Formula; Symmetry; Case; Method; Remark; Result
beta-rubidium silanide; -; -; DFT (r2SCAN); -; "calculated density 2.11 g cm⁻³; energy above the lowest-energy combination of other phases 42 meV per atom; cohesive energy 2.67 eV atom⁻¹"
FeGaO₂F₂; I4₁md, #109; -; r2SCAN+U; -; "calculated density 5.01 g cm⁻³; energy above the lowest-energy combination of other phases 103 meV per atom"
Pt₅Se₈; C2/m, #12; -; DFT (r2SCAN); -; "calculated density 9.37 g cm⁻³; energy above the lowest-energy combination of other phases 123 meV per atom; cohesive energy 4.06 eV atom⁻¹; Fermi-level density of states 0.30 per eV per atom"
TiMoF₆; P2₁/c, #14; -; DFT (r2SCAN); the magnetic order is undecided; "largest local moment 1.69 Bohr magnetons; saturation magnetization 0.00 T; energetic preference for ferromagnetism over the lowest-lying alternative ordering -1 meV per magnetic atom"
Ba₂ScTaSe₆; P3̄m1, #164; -; hybrid DFT (HSE06); -; theoretical bandgap energy 0.0 eV
Pd₂Ga; Pnma, #62; -; DFT-PBE; -; K0 150 GPa
ZnNi₂O₄; I4₁/amd, #141; -; DFT (r2SCAN); -; formation energy -1.3 eV atom⁻¹
BiCuI4; Imma; -; hybrid DFT (HSE06); -; atomic volume 47 Å^3/atom
ZrFe₅; P6/mmm, #191; -; DFT (r2SCAN); -; atomic volume 14 Å^3/atom
magnesium tetraphosphide (MgP₄); C2/c, #15; -; r2SCAN+rVV10; -; total magnetic moment per atom 0.0 Bohr magnetons per atom
iron antimonate (FeSbO₄); I4₁md, #109; -; r2SCAN+U; -; K0 206 GPa
ScMn2P2; I4/mmm; -; DFT (r2SCAN); -; "largest local moment 2.26 Bohr magnetons; saturation magnetization 0.78 T; magnitude of the spin polarization at the Fermi level 14 %; energetic preference for ferromagnetism over the lowest-lying alternative ordering 82 meV per magnetic atom"
Ta3SiC; Cmcm; -; DFT (r2SCAN); -; total magnetic moment per atom 0.0 Bohr magnetons per atom
C₂H₂N₂Se; Cmcm, #63; -; r2SCAN+D4; -; atomic volume 13 Å^3/atom
Ac₃Au₃As₄; I4̄3d, #220; -; r2SCAN+rVV10; -; theoretical bandgap energy 0.3 eV
LiCuSc₂Se₄; R3m, #160; -; hybrid DFT (HSE06); -; theoretical smallest direct band-gap energy Eg,dir 2.18 eV
K₂Ca(CO₃)₂; R3̄m, #166; -; r2SCANh; -; theoretical bandgap energy 6.0 eV
Mn₂CoNiAs₂; P4̄m2, #115; -; DFT (r2SCAN); -; total magnetic moment per atom 1.2 Bohr magnetons per atom
Nb4RhSi; P4/mcc; no spin; DFT (r2SCAN); -; "calculated density 8.31 g cm⁻³; cohesive energy 6.38 eV atom⁻¹; Fermi-level density of states 1.08 per eV per atom"
TlRhF3; Pm-3m; -; DFT (r2SCAN); -; formation energy -1.6 eV atom⁻¹
CeCo₂AsN; Cmcm, #63; -; DFT (r2SCAN); -; formation energy -0.8 eV atom⁻¹
Cr₃V₅O₁₆; P1, #1; -; r2SCAN+U; -; formation energy -2.4 eV atom⁻¹
MgBe₃V₈O₂₄; P1, #1; -; hybrid DFT (HSE06); -; theoretical smallest direct band-gap energy Eg,dir 4.31 eV
BaSr4O5; I4/m; -; PBEsol, at 300 K with vibrations; -; PBEsol volume at 300 K including vibrational effects 17.85 Å^3/atom